DFT results

r2SCAN gives an O atom (bonded to 1 In and 2 Ga at 1.79 to 2.21 Å) in reduced-density amorphous InGaZnO4 (ρ = 5.24 g cm⁻³) (quenched structure 2, no defects) (remark: such values missed their lab check; a learned potential made the glass; the sign means little, as η is near 1) a quadrupole coupling C_Q of ¹⁷O of 4.28 MHz and a field-gradient asymmetry η of 0.92.